1. Cd4ZnTe5 (Cm), (010) facet, 9.0 Å film: bond-order (force field) surface energy σ 0.60 J m⁻²
2. Ti5In4Ga (P4/mmm), (110) facet, 4.1 Å film: GGA-PBEsol surface energy σ 1.51 J m⁻²
3. Cu2In2Sb (C2/m), (100) surface, 8.6 Å film: MACE-MPA-0 (machine-learned potential) surface energy σ 0.35 J m⁻²
4. tristrontium dibismuthide (P-3m1), (11-20) facet, 8.4 Å film: r²SCAN surface energy σ 0.54 J m⁻²
5. Zr2VSi2 (P4/mbm), (100) facet, 13.3 Å film: MACE-MPA-0 (machine-learned potential) surface energy σ 2.35 J m⁻²
6. SrHN (Cmcm), (001) facet, 13.6 Å film: SCAN (remark: doubtful: it includes the strain energy of another functional's geometry) surface energy σ 0.39 J m⁻²
7. Cu2NiO3 (Pmmn), (010) surface, 9.3 Å film: MACE-MPA-0 (machine-learned potential) (remark: not the ground state) surface energy σ 1.12 J m⁻²
8. IrPt (R-3m), (10-11) facet, 7.1 Å film: PET-OMat-S (machine-learned potential) surface energy σ 2.07 J m⁻²
9. NaAlPo2 (I4/mcm), (101) facet, 5.3 Å film: HSE (remark: doubtful: it includes the strain energy of another functional's geometry) surface energy σ 0.13 J m⁻²
10. Y2Ga2Se (R-3m), (11-20) facet, 6.1 Å film: r²SCAN surface energy σ 1.26 J m⁻²
11. Mg2AuSn (P4/mmm), (110) surface, 9.2 Å film: GGA-PBEsol surface energy σ 0.76 J m⁻²
12. Y2RhZn6 (P-3m1), (11-20) facet, 11.1 Å film: SevenNet-0 (machine-learned potential) surface energy σ 1.03 J m⁻²
13. Hf6ZnSn2 (P-62m), (10-10) facet, 6.6 Å film: r2SCAN+SOC (remark: doubtful: it includes the strain energy of another functional's geometry) surface energy σ 1.98 J m⁻²
14. Li2Nb2Se3S (P3m1), (11-20) facet, 6.9 Å film: MACE-MPA-0 (machine-learned potential) surface energy σ 0.97 J m⁻²
15. TaNb2VN4 (P3m1), (11-20) facet, 5.8 Å film: r²SCAN surface energy σ 2.97 J m⁻²
16. Cu2HgGeSe2Te2 (Fmm2), (110) facet, 6.0 Å film: DFT-LDA (remark: doubtful: it includes the strain energy of another functional's geometry) surface energy σ 0.71 J m⁻²
17. MgLuAlO4 (R3m), (11-20) facet, 6.7 Å film: r2SCAN+D3(BJ) surface energy σ 1.48 J m⁻²
18. Mg5In4Al (P4/mmm), (110) facet, 8.9 Å film: PET-OMat-S (machine-learned potential) surface energy σ 0.52 J m⁻²
19. Cu2SnSSe2 (Cmc21), (110) facet, 17.6 Å film: HSE (remark: doubtful: it includes the strain energy of another functional's geometry) surface energy σ 0.35 J m⁻²
20. TmCo2B2C (I4/mmm), (100) facet, 6.9 Å film: PET-OMat-S (machine-learned potential) surface energy σ 2.21 J m⁻²
21. Ca3IrAl3Si2 (P-62m), (10-10) facet, 11.8 Å film: rev-vdW-DF2 (remark: doubtful: it includes the strain energy of another functional's geometry) surface energy σ 1.18 J m⁻²
22. Ag2Cu7 (Immm), (001) facet, 12.5 Å film: GGA-PBEsol surface energy σ 1.16 J m⁻²
23. Zr2MoSi6 (C222), (001) facet, 13.4 Å film: HISS+SOC (remark: doubtful: it includes the strain energy of another functional's geometry) surface energy σ 1.91 J m⁻²
24. TiTa4Mn5 (P4/mmm), (110) surface, 6.4 Å film: r²SCAN (remark: doubtful) surface energy σ 2.73 J m⁻²
25. LaIrRhAs2 (P4/nmm), (100) facet, 4.3 Å film: rev-vdW-DF2 (remark: doubtful: it includes the strain energy of another functional's geometry) surface energy σ 1.11 J m⁻²
26. Mg3Y3Zn2Al (P-62m), (10-10) facet, 19.7 Å film: DFT-LDA (remark: doubtful: it includes the strain energy of another functional's geometry) surface energy σ 1.38 J m⁻²
27. Ni4Al (Imma), (001) facet, 11.9 Å film: PET-OMat-S (machine-learned potential) surface energy σ 2.10 J m⁻²
28. Zr5C4N (Immm), (010) facet, 9.3 Å film: BEEF-vdW (remark: doubtful: it includes the strain energy of another functional's geometry) surface energy σ 1.66 J m⁻²
29. InAl2P2Sb (I-4m2), (100) surface, 4.1 Å film: r²SCAN surface energy σ 0.60 J m⁻²
30. Ag2PbBr4 (C2/m), (010) facet, 11.2 Å film: HISS (remark: doubtful: it includes the strain energy of another functional's geometry) surface energy σ 0.17 J m⁻²
31. Rh3BSn (P4/mbm), (100) facet, 11.4 Å film: HSE (remark: doubtful: it includes the strain energy of another functional's geometry) surface energy σ 1.76 J m⁻²
32. HfZr2C3 (P-3m1), (10-10) surface, 14.2 Å film: HSE (remark: doubtful: it includes the strain energy of another functional's geometry) surface energy σ 4.08 J m⁻²